Simulation summary

We ran r2SCAN on r2SCAN+rVV10 geometries on a Cl atom (bonded to Si, and to Ru of the surface; Cl-Si 2.39 Å, Cl-surface Ru 2.41 Å; one of 2 alike) of intact adsorbed Si2Cl6 on (0001) face of ruthenium with 25% of its hcp hollows filled by oxygen in a 2×2 superstructure (coverage 0.99 × 10¹⁴ cm⁻²) (remark: at best metastable, as a reacted form is lower) and found that its Bader charge on Cl in the ground state is -0.58 e, its Q_Bader of Cl (final state, incl. core-hole charge) is -0.03 e and its extra electrons in the adsorbate's Bader volumes with the core hole relative to the ground state (overestimate of charge transfer) is 0.60.
We ran RPBE//rev-vdW-DF2 on the reaction tmm* → CH2C(CH)CH2* + H* on Si-terminated tetragonal MoSi2(112) (tmm: trimethylenemethane) (remark: not checked against measurements) and found that its reaction energy with each species adsorbed separately is 0.30 eV.